Calculated properties

With DFT (PBEsol), we obtain for a neutral arsenic-site vacancy (next to 6 Hf and 3 Ru) in Hf₃Ru₃BiAs₂ (space group P3, no. 143) (periodic cell with 27 atoms) an average outward relaxation of the first-neighbor shell around the defect of -0.193 Å and a largest host-atom relaxation distance of 0.423 Å.

With rev-vdW-DF2, we obtain for a neutral cesium-site vacancy in Cs₂LiIrC₆N₆ (space group Fm-3m, no. 225) (periodic cell with 32 atoms) (remark: doubtful) a M_tot per cell of 0.343 μ_B and a highest spin moment of any atom of 0.083 μ_B.